Calculated properties

Task: estimate the DFT (PBE) result for Si$_{6}$Ge$_{3}$CSn$_{2}$ in Cm.
Answer: density of states within about 0.4 eV of the Fermi level 0.132 states/eV per atom